r2SCAN gives CuPd6Pt3 (P2_1/m, No. 11) a Pd-4d N(E_F) per eV per Pd atom of 1.35, a Pt-5d N(E_F) per eV per Pt atom of 1.60 and a Cu-3d N(E_F) per eV per Cu atom of 0.40. r2SCAN predicts that MoVW (Cm, No. 8) has a V-3d N(E_F) per eV per V atom of 0.59, a W-5d N(E_F) per eV per W atom of 0.29 and a Mo-4d N(E_F) per eV per Mo atom of 0.30. r2SCAN+rVV10 gives Au3Ba2MgSb4 (P-4m2, No. 115) a Ba-5d N(E_F) per eV per Ba atom of 0.080, an Au-5d N(E_F) per eV per Au atom of 0.050, a Sb-5s N(E_F) per eV per Sb atom of 0.025 and a Sb-5p N(E_F) per eV per Sb atom of 0.19. r2SCAN gives Au3La4Ru (Pm, No. 6) a La-5d N(E_F) per eV per La atom of 0.98, a La-4f N(E_F) per eV per La atom of 0.088, a Ru-4d N(E_F) per eV per Ru atom of 0.30 and an Au-5d N(E_F) per eV per Au atom of 0.054. r2SCAN predicts that MgPd2Zr2 (P4/mbm, No. 127) has a Zr-4d N(E_F) per eV per Zr atom of 0.99 and a Pd-4d N(E_F) per eV per Pd atom of 0.12. r2SCAN gives YCdIn (P63mc) an Y-4d N(E_F) per eV per Y atom of 0.29, a Cd-4d N(E_F) per eV per Cd atom of 0.007, an In-5s N(E_F) per eV per In atom of 0.003 and an In-5p N(E_F) per eV per In atom of 0.10. r2SCAN predicts that CoCrIrV (Pmmm, No. 47) has a V-3d N(E_F) per eV per V atom of 1.06, a Cr-3d N(E_F) per eV per Cr atom of 0.64, a Co-3d N(E_F) per eV per Co atom of 0.41 and an Ir-5d N(E_F) per eV per Ir atom of 0.39. r2SCAN gives Ag2GaSn (P2_1/m, No. 11) an Ag-4d N(E_F) per eV per Ag atom of 0.056, a Ga-4s N(E_F) per eV per Ga atom of 0.10, a Ga-4p N(E_F) per eV per Ga atom of 0.33, a Sn-5s N(E_F) per eV per Sn atom of 0.083 and a Sn-5p N(E_F) per eV per Sn atom of 0.43. r2SCAN predicts that Al2GaZn5 (Immm, No. 71) has a Zn-3d N(E_F) per eV per Zn atom of 0.011, a Ga-4s N(E_F) per eV per Ga atom of 0.15, a Ga-4p N(E_F) per eV per Ga atom of 0.24 and an Al-3p N(E_F) per eV per Al atom of 0.33. r2SCAN predicts that Ga2Pt2Sc (P2_1/m, No. 11) has a Sc-3d N(E_F) per eV per Sc atom of 0.51, a Pt-5d N(E_F) per eV per Pt atom of 0.16, a Ga-4s N(E_F) per eV per Ga atom of 0.038 and a Ga-4p N(E_F) per eV per Ga atom of 0.26. r2SCAN predicts that IrSr2Zn7 (P-4m2, No. 115) has a Sr-4d N(E_F) per eV per Sr atom of 0.72, an Ir-5d N(E_F) per eV per Ir atom of 0.69 and a Zn-3d N(E_F) per eV per Zn atom of 0.010. r2SCAN predicts that Nb2Ru5Si (Pbam) has a Nb-4d N(E_F) per eV per Nb atom of 0.26, a Ru-4d N(E_F) per eV per Ru atom of 0.63 and a Si-3p N(E_F) per eV per Si atom of 0.14. r2SCAN predicts that Al12NbZr3 (P4mm, No. 99) has a Zr-4d N(E_F) per eV per Zr atom of 0.54, a Nb-4d N(E_F) per eV per Nb atom of 0.69 and an Al-3p N(E_F) per eV per Al atom of 0.11. r2SCAN predicts that Al28Cr8Y3 (C2/m, No. 12) has an Y-4d N(E_F) per eV per Y atom of 0.48, a Cr-3d N(E_F) per eV per Cr atom of 0.66 and an Al-3p N(E_F) per eV per Al atom of 0.17. r2SCAN gives VCrCoSi (F-43m) a V-3d N(E_F) per eV per V atom of 0.045, a Cr-3d N(E_F) per eV per Cr atom of 0.025, a Co-3d N(E_F) per eV per Co atom of 0.025 and a Si-3p N(E_F) per eV per Si atom of 0.002. r2SCAN gives YZr3Rh4 (R-3m) an Y-4d N(E_F) per eV per Y atom of 0.36, a Zr-4d N(E_F) per eV per Zr atom of 0.46 and a Rh-4d N(E_F) per eV per Rh atom of 0.27.